r2SCAN meta-GGA run on BiIrTi6 (space group No. 200), P = 3 GPa finished: calculated band gap = 0.00 eV
EAM (force field) run on WTa6 (space group No. 148) finished: G_VRH = 77.07 GPa, VRH Young's modulus = 205.7 GPa, C11 = 318.1 GPa, C12 = 156.2 GPa, C13 = 145.1 GPa, C33 = 336.1 GPa